DFT results

crystal & space group & system & theory & result \\
\hline
FeSi-type chromium monogermanide & - & - & PBEsol+DMFT & largest long-lived d-shell local moment in the paramagnetic state 0.913 μB; maximum equal-time d-shell moment 2.197 μB; quasiparticle mass enhancement factor m*/m$_b$ 1.974 \\
Mn$_2$CoGa & F-43m & +3.6% biaxial strain in the (001) plane & SevenNet-l3i5 (machine-learned potential) & energy relative to the unstrained structure 6.984 meV/atom; average of the two in-plane principal stresses (tension taken as positive) 2.521 GPa \\
magnesium germanium nitride (MgGeN$_2$) & R3m & +1% uniaxial strain along [0001] & r2SCAN & energy relative to the unstrained structure 1.005 meV/atom; tension-positive uniaxial stress 2.908 GPa \\
hexagonal lithium peroxide & P6$_3$/mmc & - & PBEsol & total (electronic + ionic) dielectric constant 9.3 \\